Simulation summary

According to PBEsol on HSE06 geometries, Sc on Mg's site next to a vacancy of Mg in MgO (space group Fm-3m) (charge 0, spin 1/2, about Cs symmetry, nucleus: Mg with 6 O at 2.01 to 2.22 Å, 2.22 Å from the atom with the most spin) (remark: HSE06, which gave the structure, may spread the hole too far) has a ²⁵Mg NQCC of 2.48 MHz and a Voronoi spin population of the atom of 0.006 electrons.